Within HSE06 ΔSCF on r2SCAN geometries, an In atom (neighbours O at 2.08, 2.12, 2.19, 2.28, 2.37 and 2.37 Å; nearest metal Zn at 3.13 Å; 2.61 Å from the defect) at interstitial H (charge +1; as a hydroxyl; nearest metals In at 2.6 Å, In at 2.6 Å, Zn at 2.8 Å, In at 2.8 Å and Zn at 3.0 Å) in underdense amorphous InGaZnO4 of density 4.75 g/cm³ (remark: not checked against measurements; a learned potential made the glass; without the cell's charged background, about 0.2 eV higher per unit of positive charge) is found to have a ΔE_B(In 3d) with respect to the pristine-film In average of 0.50 eV.